Compound & Case & Method & N–W bond length at the defect [Å] & net spin magnetic moment [μB] \\
\hline
bixbyite In2O3 & (W_In–N_O) defect complex, charge state +2, C1 symmetry & r2SCAN meta-GGA & 1.798 & 0 \\